Calculated properties

Compound  Space group  Method  Formation enthalpy [eV per atom]
Y3Ni  C2/m  r²SCAN  -0.19
LiHf3N4  R-3m  r²SCAN  -1.75
YIr3B  Pc  r²SCAN  -0.72
rhombohedral TlErTe₂  R3̄m  r²SCAN+rVV10  -1.22
rhombohedral SrLaAlGeO₆  R3  r²SCAN  -3.04
Be13C5N2  I-4m2  r²SCAN  -0.46
trigonal CsSc₂OsS₂  P3̄m1  r²SCAN  -1.06
rhombohedral CsScO₂  R3̄m  r²SCAN  -2.80
orthorhombic TeSeO₄  Ima2  r²SCAN+rVV10  -0.95
orthorhombic LiP₃H₂  Pna2₁  r²SCAN  -0.23
monoclinic Mo₆Os₇Ir₂N₃  Cm  r²SCAN  -0.24
rhombohedral Li₂IrAl₂  R3̄m  r²SCAN  -0.62
Hf3GaSi2  Cmcm  r²SCAN  -0.79
cubic CaGa₂O₄ (calcium gallate)  Fd3̄m  r²SCAN  -2.37
monoclinic TaNbIr₅Zn₂  C2/m  r²SCAN  -0.52
rhombohedral TiW₇Si₁₃N₂₈  R3  r²SCAN  -1.08